With r²SCAN, we obtain for the As–N complex, with As substituting for Si and N sitting off-center in the Ni vacancy, in NiSi (nickel monosilicide) (space group Pnma) (MnP structure type, 96-site cell, separated by 3.21 Å (3.93 Å between the unrelaxed lattice sites), 1 common host neighbour(s), N with 3 Si and 1 Ni neighbours) (remark: not checked against measurements; may include binding to the vacancy beside N; the interaction reaches far, so further shells and periodic images may matter) a pair binding energy (positive when binding is favorable) of 0.145 eV.

With HSE06+rVV10 on r²SCAN+rVV10 geometries, we obtain for one Sb atom on free-standing pristine monolayer 1T-ZrS2 (remark: the same calculation in r2SCAN+rVV10 missed its lab check; may not be converged) a binding energy at the most stable site, relative to the free atom (positive = bound) of 0.51 eV.

Calculations on the Cu-F pair (Cu on Ru's site and F off-centre on a vacant Ru site) in Ru (space group P63/mmc) (96-site supercell) with PBEsol on rescaled r²SCAN geometries (remark: the same calculation in r2SCAN missed its lab check on indium's pairs in Cu and Ag; may include binding to the vacancy beside F) yield a binding energy of the lowest-energy configuration found (positive = attractive) of 0.501 eV.

With r²SCAN+rVV10, we obtain for one Re atom on free-standing monolayer 1T-HfSe2 with two Se vacancies, one in each face and as close as they can be (remark: this method missed its lab check; may not be converged; the empty opening is metastable) a binding energy at the most stable site, relative to the free atom (positive = bound) of 5.92 eV, an ETS − E_free atom for penetration through the sheet of -4.70 eV, a formation energy at the most stable site, referenced to bulk Re of 2.04 eV, an energy relative to bulk Re at the transition state for passing through of 3.26 eV, a lowest-energy-site energy with respect to an adatom on the pristine monolayer of -2.27 eV and a saddle-point energy for permeation through the sheet, relative to an adatom on the pristine sheet of -1.05 eV.

With rev-vdW-DF2 on r²SCAN+rVV10 geometries, we obtain for single Cd adatom on a free-standing pristine 1T-SnS2 monolayer (remark: the same calculation in r2SCAN+rVV10 missed its lab check; may not be converged; a lower state that displaces an atom of the sheet isn't counted) a binding energy at the most stable site, relative to the free atom (positive = bound) of 0.05 eV.

Calculations on one Br atom on free-standing monolayer 1H-WSe2 with a double Se vacancy spanning both faces at minimum separation with rev-vdW-DF2 on r²SCAN+rVV10 geometries (remark: barely checked against measurements) yield a binding energy at the most stable site (relative to the free atom, positive if bound) of 2.59 eV, an adsorption energy vs ½ Br2 at the lowest-energy site of -1.35 eV and a change in adsorption energy from the pristine sheet to the deepest site, negative if more strongly bound of -1.61 eV.

With RPBE on r²SCAN+rVV10 geometries, we obtain for a single Ta adatom on free-standing pristine monolayer h-BN under 4% biaxial tensile strain (remark: the same calculation in r2SCAN+rVV10 missed its lab check) a binding energy at the most stable site, relative to the free atom (positive = bound) of 0.35 eV and an ETS − E_free atom for penetration through the sheet of 2.59 eV.

With RPBE-D3(0) on r²SCAN+rVV10 geometries, we obtain for a single S atom interacting with a perfect free-standing monolayer of 1H-MoS2 (remark: barely checked against measurements) a binding energy at the most stable site (relative to the free atom, positive if bound) of 2.04 eV.

Calculations on the complex formed by two interstitial nitrogen atoms in Mo (molybdenum) (space group Im-3m) (supercell: 108 sites, separation: 3.07 Å, shared host neighbors: 2, Mo neighbors of each N: 6) with r²SCAN (remark: not checked against measurements; the interaction reaches far, so further shells and periodic images may matter) yield a pair binding energy (positive when binding is favorable) of 0.218 eV.

With rev-vdW-DF2 on r²SCAN+rVV10 geometries, we obtain for a free-standing 1H-MoS2 monolayer with one top-face S monovacancy and a single H atom on the sheet (remark: barely checked against measurements) a binding energy at the most stable site (relative to the free atom, positive if bound) of 2.65 eV, an adsorption energy vs ½ H2 at the lowest-energy site of -0.23 eV and a change in adsorption energy from the pristine sheet to the deepest site, negative if more strongly bound of -1.87 eV.

With rev-vdW-DF2 on r²SCAN+rVV10 geometries, we obtain for one Sc atom on free-standing monolayer 1T-TiS2 with two S vacancies, one in each face and as close as they can be (remark: the same calculation in r2SCAN+rVV10 missed its lab check; the empty opening is metastable; at its deepest site the atom has taken the place of one Ti, which it pushed off) a binding energy at the most stable site, relative to the free atom (positive = bound) of 5.60 eV and a lowest-energy-site energy with respect to an adatom on the pristine monolayer of 0.50 eV.

With HSE06+rVV10 on r²SCAN+rVV10 geometries, we obtain for one Ca atom on a free-standing 1H-WS2 sheet with an O impurity on one S site of the upper surface (remark: the same calculation in r2SCAN+rVV10 missed its lab check) a binding energy at the most stable site, relative to the free atom (positive = bound) of 1.69 eV, an ETS − E_free atom for penetration through the sheet of 5.34 eV, a lowest-energy-site energy with respect to an adatom on the pristine monolayer of -0.73 eV and a saddle-point energy for permeation through the sheet, relative to an adatom on the pristine sheet of 6.30 eV.

With r²SCAN, we obtain for the Si-O pair (Si on Al's site and interstitial O) in RuAl (space group Pm-3m) (CsCl type structure, 108-site supercell, 3.36 Å apart, sharing no host neighbours, O beside 2 Al) (remark: not checked against measurements) a pair binding energy (positive when binding is favorable) of -0.066 eV.

Calculations on single Ga atom on free-standing ML 1T-HfSe2 with a top-bottom Se vacancy pair at the shortest possible separation with RPBE on r²SCAN+rVV10 geometries (remark: the same calculation in r2SCAN+rVV10 missed its lab check; the empty opening is metastable) yield a binding energy at the most stable site, relative to the free atom (positive = bound) of 1.89 eV and a lowest-energy-site energy with respect to an adatom on the pristine monolayer of -0.11 eV.

Calculations on one Pb atom on a free-standing 1H-WSe2 sheet with an O impurity on one Se site of the upper surface with rev-vdW-DF2 on r²SCAN+rVV10 geometries (remark: the same calculation in r2SCAN+rVV10 missed its lab check) yield a binding energy at the most stable site, relative to the free atom (positive = bound) of 1.11 eV, an ETS − E_free atom for penetration through the sheet of 4.66 eV, a lowest-energy-site energy with respect to an adatom on the pristine monolayer of -0.17 eV and a saddle-point energy for permeation through the sheet, relative to an adatom on the pristine sheet of 5.60 eV.

Calculations on one Cd atom on a free-standing 1H-WSe2 sheet with an O impurity on one Se site of the upper surface with r²SCAN+rVV10 (remark: this method missed its lab check) yield a binding energy at the most stable site, relative to the free atom (positive = bound) of 0.45 eV, an ETS − E_free atom for penetration through the sheet of 5.26 eV, a formation energy at the most stable site, referenced to bulk Cd of 0.88 eV, an energy relative to bulk Cd at the transition state for passing through of 6.59 eV, a lowest-energy-site energy with respect to an adatom on the pristine monolayer of -0.22 eV and a saddle-point energy for permeation through the sheet, relative to an adatom on the pristine sheet of 5.49 eV.

With r²SCAN, we obtain for the complex formed by two interstitial nitrogen atoms in Co (cobalt metal) (space group Fm-3m) (supercell: 108 sites, separation: 2.61 Å, shared host neighbors: 2, Co neighbors of each N: 6) (remark: not checked against measurements; r2SCAN overstates cobalt's moment) a pair binding energy (positive when binding is favorable) of -0.012 eV.

With r²SCAN, we obtain for the Cu_Ni–O_Ni pair (with O off-center) in NiAl (nickel monoaluminide) (space group Pm-3m) (CsCl structure, 108-atom host supercell) (remark: not checked against measurements; may include binding to the vacancy beside O) a binding energy of the lowest-energy configuration found (positive = attractive) of 0.028 eV.

Calculations on one Cl atom on free-standing graphene with a divacancy with RPBE-D3(0) on r²SCAN+rVV10 geometries (remark: barely checked against measurements) yield a binding energy at the most stable site (relative to the free atom, positive if bound) of 1.32 eV, an adsorption energy vs ½ Cl2 at the lowest-energy site of -0.02 eV and a change in adsorption energy from the pristine sheet to the deepest site, negative if more strongly bound of -0.33 eV.

With RPBE on r²SCAN+rVV10 geometries, we obtain for isolated Pb atom on a suspended pristine 1H-MoSe2 monolayer (remark: the same calculation in r2SCAN+rVV10 missed its lab check) a binding energy at the most stable site, relative to the free atom (positive = bound) of 0.55 eV and an ETS − E_free atom for penetration through the sheet of 5.32 eV.

With PBEsol on rescaled r²SCAN geometries, we obtain for the H-N pair (interstitial H and interstitial N) in Al (space group Fm-3m) (108-site supercell, 2.30 Å apart, sharing 2 host neighbours, H beside 4 Al, N beside 4 Al) (remark: not checked against measurements) a pair binding energy (positive when binding is favorable) of 0.131 eV.

With rev-vdW-DF2 on r²SCAN+rVV10 geometries, we obtain for one Hf atom on free-standing monolayer 1H-MoTe2 with two Te vacancies, one in each face and as close as they can be (remark: the same calculation in r2SCAN+rVV10 missed its lab check; at its deepest site the atom has taken the place of one Mo, which it pushed off) a binding energy at the most stable site, relative to the free atom (positive = bound) of 6.02 eV and a lowest-energy-site energy with respect to an adatom on the pristine monolayer of -4.17 eV.

With HSE06+rVV10 on r²SCAN+rVV10 geometries, we obtain for one Hf atom on free-standing monolayer 1H-MoSe2 with a vacancy of one Mo and all its six Se neighbours (remark: the same calculation in r2SCAN+rVV10 missed its lab check; the empty opening is metastable) a binding energy at the most stable site, relative to the free atom (positive = bound) of 9.17 eV, an ETS − E_free atom for penetration through the sheet of -8.57 eV, a lowest-energy-site energy with respect to an adatom on the pristine monolayer of -6.96 eV and a saddle-point energy for permeation through the sheet, relative to an adatom on the pristine sheet of -6.36 eV.

Calculations on one H atom on free-standing graphene with a four-atom hole (one C and its three neighbours) with RPBE-D3(0) on r²SCAN+rVV10 geometries (remark: barely checked against measurements) yield a binding energy at the most stable site (relative to the free atom, positive if bound) of 2.56 eV, an adsorption energy vs ½ H2 at the lowest-energy site of -0.28 eV and a change in adsorption energy from the pristine sheet to the deepest site, negative if more strongly bound of -1.73 eV.

Calculations on Zr adatom on a free-standing 1T-ZrS2 monolayer containing a single top-layer S vacancy with r²SCAN+rVV10 (remark: this method missed its lab check) yield a binding energy at the most stable site, relative to the free atom (positive = bound) of 5.95 eV, an ETS − E_free atom for penetration through the sheet of -3.66 eV, a formation energy at the most stable site, referenced to bulk Zr of 0.01 eV, an energy relative to bulk Zr at the transition state for passing through of 2.30 eV, a lowest-energy-site energy with respect to an adatom on the pristine monolayer of -0.56 eV and a saddle-point energy for permeation through the sheet, relative to an adatom on the pristine sheet of 1.73 eV.

With RPBE-D3(0) on r²SCAN+rVV10 geometries, we obtain for a single P atom interacting with a perfect free-standing monolayer of 1H-WS2 (remark: barely checked against measurements; a lower state that displaces an atom of the sheet isn't counted) a binding energy at the most stable site (relative to the free atom, positive if bound) of 0.71 eV.

With RPBE on rescaled r²SCAN geometries, we obtain for the substitutional-interstitial Ti-N pair (Ti on the Al site) in CuAl2 (copper dialuminide) (space group I4/mcm) (θ structure, 96-site cell, d = 4.54 Å, no host atom neighbouring both, N with 4 Al neighbours) (remark: not checked against measurements) a pair binding energy (positive when binding is favorable) of 0.074 eV.

With r²SCAN, we obtain for the Al-Mo pair (Al on Cu's site and Mo on Cu's site) in Cu (space group Fm-3m) (108-site supercell) (remark: this method missed its lab check on indium's pairs in Cu and Ag) a binding energy of the lowest-energy configuration found (positive = attractive) of 0.090 eV.

With r²SCAN, we obtain for the fluorine-oxygen complex with each atom occupying its own iridium vacancy in an off-centre position in Ir (iridium) (space group Fm-3m) (108 sites, F–O distance 2.22 Å, site-to-site distance 2.72 Å, zero shared host neighbours, F 3-fold and O 2-fold coordinated by Ir) (remark: this method missed its lab check on indium's pairs in Cu and Ag; may include binding to the vacancies beside the guests; the interaction reaches far, so further shells and periodic images may matter) a pair binding energy (positive when binding is favorable) of 0.573 eV.

Calculations on single W atom on freestanding 1H-MoS2 monolayer with two adjacent S column vacancies (four S atoms missing) with r²SCAN+rVV10 (remark: this method missed its lab check; at its deepest site the atom has taken the place of one Mo, which it pushed off) yield a binding energy at the most stable site, relative to the free atom (positive = bound) of 6.55 eV, a formation energy at the most stable site, referenced to bulk W of 1.81 eV and a lowest-energy-site energy with respect to an adatom on the pristine monolayer of -4.62 eV.

With RPBE on r²SCAN+rVV10 geometries, we obtain for lone hafnium adatom on suspended monolayer graphene with a subnanometre one-ring pore (six C atoms removed) whose 6 edge atoms are each capped by one fluorine atom (remark: the same calculation in r2SCAN+rVV10 missed its lab check; a lower state that displaces an atom of the sheet isn't counted) a binding energy at the most stable site, relative to the free atom (positive = bound) of 1.22 eV and a lowest-energy-site energy with respect to an adatom on the pristine monolayer of -0.33 eV.

With r²SCAN+rVV10, we obtain for one Se atom on free-standing graphene with a divacancy rebuilt as three pentagons and three heptagons (remark: barely checked against measurements) a binding energy at the most stable site (relative to the free atom, positive if bound) of 1.37 eV.